Calculated properties

low-cristobalite SiO₂(101) (single-silanol coverage: 4.9 nm⁻²), band of the O-H stretch of OH bonded to Zr (one mode per cell) at the reacting site after the step Zr-O-H* + HfCl4 → Zr-O-HfCl3* + HCl (earlier: ZrCl4 binds at O-H and loses Cl as HCl, then H2O replaces the grafted group's Cl with OH, releasing HCl (three times)), 1.6 nm² surface cell
functional: rev-vdW-DF2
remark: the product may have lower forms
mean length of the bonds involved in the stretch: 0.970 Å

clean Si(001)-2×1, band of the C-H stretch of CH bonded to three Si (one mode per cell) at the reacting site after the step AsH3(g) → AsH2* + H* (at the two atoms of one dimer (bare Si and bare C)), 2.4 nm² cell
functional: r2SCAN+rVV10
remark: the product may have lower forms
mean length of the bonds involved in the stretch: 1.100 Å
longitudinal interatomic force constant (Cartesian IFC) of the bond: 29.7 eV/Å²

β-Si3N4(0001) with 6.0 NH2 and 6.0 NH per nm², band of the C-C stretch of CH2 bonded to C and Ru (mixed with the umbrella of CH3 bonded to C; scissor of CH2 bonded to C and Ru; the higher in wavenumber of 2 such; one mode per cell) at the reacting site after the step Ru(dmbd)(CO)3 → Ru(dmbd)(CO)2* + CO (dmbd = 2,3-dimethylbutadiene), 1.5 nm² cell
functional: rev-vdW-DF2
remark: the product may have lower forms
mean length of the bonds involved in the stretch: 1.449 Å

(2×2)-O/Ru(0001), 0.25 ML in hcp hollow sites, band of the Mo-O stretch of O bonded to Mo (one mode per cell) at the reacting site after the step MoO2Cl2 → MoO2Cl* + Cl*, 1.0 nm² surface cell
functional: GGA-PBEsol
remark: the product may have lower forms
mean length of the bonds involved in the stretch: 1.695 Å

Si0.5Ge0.5(100), with OH on each dimer's Si and H on its Ge, on alternate sides of the row, band of the C-H stretch of CH3 bonded to N (one mode per cell) at the reacting site after the step O-H* + Hf(NMe2)4 → O-Hf(NMe2)3* + HNMe2, 1.2 nm² cell
functional: r2SCAN+rVV10
remark: one random arrangement of the alloy; the product may have lower forms
mean length of the bonds involved in the stretch: 1.101 Å
longitudinal interatomic force constant (Cartesian IFC) of the bond: 27.6 eV/Å²

OH-terminated α-Al₂O₃(11̄02) with 4.1 terminal OH nm⁻² and 4.1 bridging OH nm⁻², band of the O-H stretch of hydrogen-bonded OH bonded to three Al (the lower in wavenumber of 2 such; one mode per cell) at the reacting site after the step O-H* + HfCl4 → O-HfCl3* + HCl, 1.2 nm² surface cell
functional: GGA-PBEsol
remark: the product may have lower forms
mean length of the bonds involved in the stretch: 1.075 Å